DFT results

ωB97X-D3(BJ) gives gaseous Ti(SH)2 (name: bis(sulfanyl)titanium) a zero-point vibrational energy of 0.452 eV, a lowest harmonic vibrational wavenumber of 72 cm^-1 and a highest normal-mode frequency (harmonic) of 2661 cm^-1.
ωB97X-D3(BJ) gives gaseous HfCl4(py)⁻ (doublet, anion of: tetrachloro(pyridine)hafnium) a zero-point vibrational energy of 2.528 eV.
ωB97X-D3(BJ) gives gaseous NCl3⁻ (doublet, much stretched, anion of: nitrogen trichloride) a zero-point vibrational energy of 0.127 eV.
ωB97X-D3(BJ) predicts that gaseous SiH3Et⁺ (doublet, cation of: ethylsilane) has a zero-point vibrational energy of 2.368 eV.
ωB97X-D3(BJ) predicts that gaseous ReF4⁺ (triplet, cation of: rhenium tetrafluoride) has a zero-point vibrational energy of 0.229 eV, a lowest harmonic vibrational wavenumber of 76 cm^-1 and a highest normal-mode frequency (harmonic) of 820 cm^-1.
ωB97X-D3(BJ) predicts that gaseous Zn(CH2SiMe3)Cl⁻ (doublet, anion of: chloro(trimethylsilylmethyl)zinc) has a zero-point vibrational energy of 3.746 eV.
ωB97X-D3(BJ) gives gaseous InCl(OH)2 (name: chlorodihydroxoindium) a zero-point vibrational energy of 0.751 eV, a lowest harmonic vibrational wavenumber of 100 cm^-1 and a highest normal-mode frequency (harmonic) of 3892 cm^-1.
ωB97X-D3(BJ) gives gaseous SnF3I⁺ (doublet, cation of: trifluoroiodotin) a zero-point vibrational energy of 0.180 eV, a lowest harmonic vibrational wavenumber of 57 cm^-1 and a highest normal-mode frequency (harmonic) of 728 cm^-1.